Calculations on orthorhombic Ge2SeS [Pmc21] with HSE06 hybrid DFT (remark: doubtful: it includes the strain energy of another functional's geometry) yield an E_mix (ref. GeSe and GeS, both Pnma) of 7.524 meV per atom.